Computed values

Within LDA, perovskite-phase SrHfO₃ with 1 zinc substituted for hafnium and 1 oxygen vacancy for every 8 formula units (most favorable arrangement found, cell and ions relaxed, space group P1, referred to pseudo-cubic axes a ≤ b ≤ c) (remark: not checked against measurements; includes local shifts around the defects) is found to have a mean polar off-centring of hafnium along the a axis of 0.036 Å, a mean polar displacement Δ_Hf along b of 0.013 Å, an average Hf polar off-centering along c of 0.007 Å and a formal-charge ionic polarization of 4.7 μC/cm².